First-principles data

Formula & Symmetry & Case & Functional & Remark & Result \\
\hline
H2O2 on unpassivated hexagonal La2O3(0001) & - & coverage 0.83 per nm², reacted: split into 2 × OH (on La), 1 O-O bond opened & ωB97M-V//r2SCAN+rVV10 & other products may be lower & E_ads for reactive adsorption from the gas phase (negative if exothermic) -1.81 eV \\
reaction OH* → H* + O* on Si-terminated IrSi(011) (axes b < a < c) precovered with 15.3 Si per nm² & - & surface cell area 1.57 nm² & RPBE//rev-vdW-DF2 & not checked against measurements; the surface itself rearranges; the layer is metastable & energy change of the surface reaction, each species adsorbed on its own -0.67 eV \\
BN & F-43m & interstitial Au & r2SCAN with HSE06 band edges & a lower state may be missing; not converged with the cell's size; the guest may have taken a host atom's site & 0–0 transition energy for hole capture starting from charge state -1 3.06 eV; structural relaxation energy after a defect of charge -1 captures a hole 0.56 eV; mean phonon energy ħω for hole capture at q = -1 115 meV; lower limit on the Huang–Rhys factor for hole capture by a center of charge -1 4.8; classical hole capture barrier from the configuration coordinate diagram (initial charge -1) 2.80 eV; photoluminescence linewidth at 300 K for recombination of a valence-band hole with the defect in charge state -1 0.60 eV \\
Ge(110) with H termination away from the reaction site & - & reaction I* + H* → HI(g) (recombinative desorption) at two bonded surface atoms (Ge-I and Ge-H), 1.36 nm² surface cell & rev-vdW-DF2//r2SCAN+rVV10 & r2SCAN+rVV10 missed its lab check on barriers & Ea 1.67 eV; reverse activation energy from the adsorbed products 0.04 eV; overall reaction barrier, maximum energy rise from any state to a subsequent state, including product desorption 1.96 eV \\